## reaction RhO(EtCp)* → RhO* + (EtCp)* on Rh(100)
harmonic transition-state theory on RPBE//rev-vdW-DF2 results
remark: a bond is so stretched that an adsorbate may be little more than its pieces; further bonds break past the saddle
decadic logarithm of the forward rate coefficient in s⁻¹ at 200 °C: 6.0
decadic logarithm of the forward rate coefficient in s⁻¹ at 300 °C: 7.1
decadic logarithm of the forward rate coefficient in s⁻¹ at 400 °C: 7.9

## elementary step SiH(CH$_3$)$_3$* → SiH(CH$_3$)$_2$* + CH$_3$* on Mo(110) at an I precoverage of 5.3 nm⁻², simulation cell of 1.12 nm² in the surface plane
harmonic transition-state theory on rev-vdW-DF2 results
remark: this method missed its lab check on clean surfaces' barriers; the barrier may be too high, as the path starts above the reactants' lowest state; the layer rearranges into a higher form than its reference, and a lower one may exist; only an estimate, as no saddle converged; may be too fast, as any rise to the separated fragments isn't counted
decadic logarithm of the forward rate coefficient in s⁻¹ at 200 °C: -1.7
decadic logarithm of the forward rate coefficient in s⁻¹ at 300 °C: 0.3
decadic logarithm of the forward rate coefficient in s⁻¹ at 400 °C: 1.6
log10 of the reactive sticking probability at 300 °C, assuming no blocking by the layer: -13.0

## the reaction Ir(chd)* → Ir(cyclo[CH2CHCHCHCHCH])* + H* on Ir(100), chd: 1,3-cyclohexadiene
harmonic transition-state theory on r²SCAN+rVV10//rev-vdW-DF2 results
remark: the same calculation in rev-vdW-DF2 missed its lab check on barriers
decadic logarithm of the forward rate coefficient in s⁻¹ at 200 °C: 9.7
decadic logarithm of the forward rate coefficient in s⁻¹ at 300 °C: 10.0
decadic logarithm of the forward rate coefficient in s⁻¹ at 400 °C: 10.2
log10 of the reverse reaction rate per site in s⁻¹ at unit coverages and 300 °C: 4.6